With r²SCAN+rVV10, we obtain for Ac2I3N in C2/m an average atomic basin volume of actinium from Bader analysis of 25.9 Å3, an average atomic basin volume of nitrogen from Bader analysis of 21.1 Å3 and an average atomic basin volume of iodine from Bader analysis of 47.8 Å3.
With r²SCAN shifted to the HSE06 gap, we obtain for AgF8Na2Zn in P-1 a calculated optical absorption onset relative to E_g of 0.03 eV, a photon energy hν at the 10 per micron onset of direct absorption of 2.42 eV, a 589 nm absorption coefficient due to k-conserving transitions of 0.00 per μm and a maximum theoretical PV efficiency for a 0.5-micrometer-thick absorber (direct absorption only) of 14.5 %.
With r²SCAN+rVV10, we obtain for CsHoZnTe3 in Cmcm a Cs 5p PDOS per atom integrated over occupied states of 6.0, a VBM-referenced center of mass of the occupied Cs 5p partial DOS of -8.60 eV, a Ho 5d PDOS per atom integrated over occupied states of 1.9, a Zn 3d PDOS per atom integrated over occupied states of 10, a VBM-referenced center of mass of the occupied Zn 3d partial DOS of -6.99 eV and a Te 5s PDOS per atom integrated over occupied states of 1.8.
Calculations on PbS3Zr in Pnma with r²SCAN yield a calculated electronic band gap of 1.59 eV.
With r²SCAN+rVV10 shifted to the HSE06 gap, we obtain for Br2ClCsCu2 in Cmcm a refractive index along the a axis at 589 nm of 1.91, a n_b(589 nm) of 1.89 and a refractive index at 589 nm for light polarized along c of 1.92.
With r²SCAN+rVV10, we obtain for K2Se4W in Pnma a K 3p PDOS per atom integrated over occupied states of 6.0, a VBM-referenced center of mass of the occupied K 3p partial DOS of -13.47 eV, a W 5d PDOS per atom integrated over occupied states of 4.7, a Se 4p PDOS per atom integrated over occupied states of 4.6 and a VBM-referenced center of mass of the occupied Se 4p partial DOS of -2.05 eV.
Calculations on ordered MgTe0.5Se0.5 in Cm with r²SCAN+rVV10 yield a second-order elastic constant C44 of 19.5 GPa, a second-order elastic constant C55 of 15.9 GPa, a second-order elastic constant C66 of 11.4 GPa, a second-order elastic constant C15 of 2.1 GPa, a second-order elastic constant C25 of 5.0 GPa and a second-order elastic constant C35 of -8.1 GPa.
With r²SCAN, we obtain for CrFe2Ir3 in Cmmm a shortest Fe–Ir bond length of 2.60 angstrom and a shortest Cr–Ir bond length of 2.63 angstrom.